Computed values

Task: estimate the transition-state theory on HSE06-D3(BJ)//r2SCAN+rVV10 result for bis(acetylacetonato)dioxomolybdenum adsorbed on a full inhibitor layer of (dimethylamino)trimethylsilane (bound by SiMe3(NMe2) + H* → SiC3H9* + C2H7N; 2.7 per nm²) on amorphous Al2O3 with 7.2 OH/nm² (1.11 nm² cell) (remark: not checked against measurements; one patch of a glass that a learned potential made; the slab has a lower form; with estimated vibrations).
Answer: Arrhenius activation energy for molecular desorption (250 °C) 0.89 eV, lg(k_des/s⁻¹), molecular desorption, T = 150 °C 7.9, lg(k_des/s⁻¹), molecular desorption, T = 250 °C 10.0 and lg(k_des/s⁻¹), molecular desorption, T = 350 °C 11.4

Task: estimate the transition-state theory on r2SCAN+rVV10 result for the reaction Hf(OiPr)4 → C12H27HfO4* + H* (by C-H scission; Hf(OiPr)4 = tetraisopropoxohafnium) at a full inhibitor layer of acetic acid (bound by AcOH → C2H3O2* + ½ H2; 6.7 per nm²), less one molecule per cell, on Cu (111), bare (1.48 nm² cell, gas at 10 Pa) (remark: not checked against measurements; the inhibitors move aside, over an unknown barrier; with estimated vibrations).
Answer: activation energy of the reaction from the adsorbed state, from the local Arrhenius slope at 250 °C 0.45 eV, log10 A (s⁻¹), reaction from the adsorbed state, 250 °C 12.5, decadic logarithm of the rate coefficient in s⁻¹ for reaction out of the adsorbed state at 250 °C 8.1, log10 kr (reverse reaction, kr in s⁻¹) at 250 °C 6.4 and log10 of the probability of reaction per gas-surface collision at 250 °C -4.1

Q: What does optB88-vdW//r2SCAN+rVV10 give for the reaction [C6H5N]H* + Y(MeCp)3 → [C6H5N]Y(MeCp)2* + MeCpH (Y(MeCp)3 = tris(methylcyclopentadienyl)yttrium) at a full inhibitor layer of aniline (bound by aniline → C6H6N* + ½ H2; 4.5 per nm²) on TiN(100) (clean surface) (1.78 nm² cell) (remark: not checked against measurements; from a constrained structure, not a true saddle)?
A: The transition-state energy relative to the separated reactants is 4.89 eV and the ETS − EIS, with the adsorbed state as initial state (IS) is 5.65 eV.

Q: What does optB88-vdW//r2SCAN+rVV10 give for H2 adsorbed on amorphous HfO2 with 6.7 OH per nm², carrying the product of O-H* + Ru(cymene)(chd) → O-Ru(cymene)(chd·H)* (1.19 nm² cell) (remark: not checked against measurements; one patch of a glass that a learned potential made)?
A: The non-dissociative adsorption energy (negative if bound) is -0.15 eV.